DFT results

LAK ΔSCF on r²SCAN geometries predicts that a Ga atom (neighbours O at 1.82, 1.84 and 1.87 Å; H at 1.61 Å; nearest metal Ga at 3.04 Å; 1.61 Å from the defect) at an O vacancy holding two H (charge 0; as two H on metals; the missing O was bonded to 2 In and 1 Ga; nearest metals Ga at 1.8 Å, In at 2.3 Å, In at 2.4 Å, Ga at 3.2 Å and Ga at 3.4 Å) in amorphous InGaZnO₄ with a low mass density of 5.24 g cm⁻³ (remark: not checked against measurements; a learned potential made the glass) has a ΔBE(Ga 2p) relative to the Ga mean in the defect-free film of 0.22 eV.